DFT results

Crystal	Space group	Theory	Result
Cs2RbGa9	I-4m2	r²SCAN	mean Bader basin volume (Cs) 33.7 Å³; mean Bader basin volume (Rb) 26.5 Å³; mean Bader basin volume (Ga) 23.6 Å³
Fe5Rh	C2/m, No. 12	r²SCAN	site moments (Rh) 0.90 μB
InGa2N3	Cmc2_1, No. 36	GW (G₀W₀@r2SCAN)	calculated least direct gap 2.28 eV; quasiparticle weight at valence top 0.77; quasiparticle weight at conduction bottom 0.81; calculated band gap with spin-orbit coupling 2.28 eV; calculated least direct gap with spin-orbit coupling 2.28 eV
Mg3Al8	C2/m, No. 12	r²SCAN	width of hyperbolic range 0.00 eV; mean interband ε2 from 800 to 2500 nm 65
Ni2IrCu	Cmmm, No. 65	r²SCAN	field gradient Vzz (Ni) -3.33 ×10²¹ V/m²; field gradient's asymmetry (Ni) 0.44; quadrupole coupling size (Ni) 13.1 MHz; highest NQR line (Ni) 6.74 MHz; field gradient Vzz (Cu) 1.06 ×10²¹ V/m²; field gradient's asymmetry (Cu) 0.62
CdAlRhS4	P4122	r²SCAN	band centre from the valence band top (filled shells, S 3p) -2.84 eV
CsCN7	P2_12_12_1, No. 19	r2SCAN shifted to the HSE06 gap	refractive index at long wavelengths 1.74; electronic permittivity 3.01; refractive index at 589 nm 1.77; birefringence at long wavelengths 0.193; birefringence at 589 nm 0.206; Abbe number 28
Eu2FeN3	P-1, No. 2	HSE06	calculated band gap 0.00 eV